r2SCAN molecular dynamics gives the recoil ejection of GaH from the surface of GaN(0001), with H on three in four of the top Ga atoms (one run with GaH recoiling as a unit at an initial 9.915 eV along the outward normal, bound to the surface by 3 Ga–N bonds, its Ga starting 1.55 Å below the uppermost atom, 1.05 nm² supercell at 0 K) a normal kinetic energy of GaH at 10.3 fs of 8.57 eV, a normal kinetic energy of GaH at 22.3 fs of 5.73 eV, a normal kinetic energy of GaH at 35.8 fs of 3.10 eV, a normal kinetic energy of GaH at 58.3 fs of 0.97 eV and a normal kinetic energy of GaH at 97.3 fs of 0.42 eV.